Computed values

| compound | symmetry | case | method | minimum Ni–N interatomic distance in charge state -1 [Å] | Ni dopant offset from the lattice site at q = -1 [Å] | minimum Ni–N interatomic distance in charge state -2 [Å] | Ni dopant offset from the lattice site at q = -2 [Å] |
|---|---|---|---|---|---|---|---|
| h-BN | No. 194 | Ni_B | r²SCAN+rVV10 | 1.84 | 1.18 | 1.90 | 1.44 |